## HfO2 (Pca21), Ti on Hf's site, charge -2, spin 1, about C1 symmetry, nucleus: Hf with 7 O at 2.06 to 2.22 Å, 3.45 Å from the atom with the most spin
DD-PBE0 on HSE06 geometries results
remark: the electron may be partly the host's own
spin density integrated over the atom's Voronoi cell: 0.008 electrons

## 4H-SiC, Mg atom occupying a Si lattice site neighboring a vanadium atom occupying a Si lattice site, 4H polytype, charge +1, spin 1, on the hexagonal site of Si and the quasi-cubic site of Si, about Cs symmetry, nucleus: Si with 4 C at 1.84 to 1.88 Å, 1.84 Å from the atom with the most spin, mean of 2 alike
PBEsol on HSE06 geometries results
spin density integrated over the atom's Voronoi cell: 0.006 electrons